DFT results

| formula | space group | system | functional | mobility of electrons in the photodiode [cm²/(V s)] | mobility of holes in the photodiode [cm²/(V s)] |
|---|---|---|---|---|---|
| Ba₂SrMoO₆ | P2₁/c, no. 14 | - | AMSET (on r2SCAN's bands) | 14.2 | 1.3 |
| Bi₃SbTe₆ | P2₁/m, no. 11 | - | AMSET (on r2SCAN's bands) | 31.4 | 19.1 |
| KAg₃TeSe | P1̄, no. 2 | wavelength: 780, thickness: 2000, diameter: 20, bias: 3, gap: HSE06, bands: semilocal | AMSET (on r2SCAN's bands) | 123.5 | 12.7 |
| LuAl₃C₃ | P6₃/mmc, no. 194 | - | AMSET (on r2SCAN's bands) | 188.1 | 149.6 |